Computed values

We ran DFT-r2SCAN on rhombohedral Al<sub>2</sub>AsSb [R3m, #160] (uniaxial [11-20] strain of +0.5%) and found that its lowest optical-branch frequency at the BZ center (negative for an imaginary mode) is 64.62 1/cm, its Tr(κ<sub>L</sub>)/3 at 300 K is 46.09 W/mK, its lattice thermal conductivity perpendicular to the c axis at 300 K is 49.23 W/mK, its lattice thermal conductivity κ<sub>L</sub> along c at 300 K is 39.79 W/mK and its lattice thermal conductivity (κ<sub>xx</sub> + κ<sub>yy</sub> + κ<sub>zz</sub>)/3 at 300 K with one isotope per element is 47.20 W/mK.
When monoclinic Mn<sub>2</sub>Fe<sub>3</sub> [C2/m, #12] is calculated with DFT-PBEsol, the lowest optical-branch frequency at the BZ center (negative for an imaginary mode) is 126.0 1/cm.
We ran MS-PBEl on hexagonal CoMoN<sub>2</sub> [P6<sub>3</sub>mc, #186] and found that its density of states N(E) averaged over approximately E<sub>F</sub> ± 0.2 eV is 0.270 states/eV per atom, its spin polarisation of the electronic states near the Fermi level is -20.95 % and its highest spin magnetic moment among all atomic sites is 2.273 Bohr magnetons.
When SbScF6 [R-3] is calculated with DFT-r2SCAN, the m<sub>e</sub>* is 1.08 m₀.
We ran DFT-r2SCAN on orthorhombic AlB<sub>3</sub>P<sub>2</sub>Sb<sub>2</sub> [Cmm2, #35] and found that its lowest optical-branch frequency at the BZ center (negative for an imaginary mode) is 110.9 1/cm.
We ran DFT-PBEsol on Cs2AgAuTe2 [P-6m2] and found that its average volume per atom is 35.7 Å^3/atom.
We ran DFT-PBEsol on cubic CuV<sub>2</sub>O<sub>4</sub> [Fd-3m, #227] (remark: not the ground state; without LO-TO splitting) and found that its highest-frequency Γ mode without LO–TO splitting is 627 1/cm.
When orthorhombic Ca<sub>2</sub>BiSb<sub>2</sub> [Immm, #71] is calculated with MACE-MPA-0 (machine-learned potential), the lowest optical-branch frequency at the BZ center (negative for an imaginary mode) is 56.78 1/cm.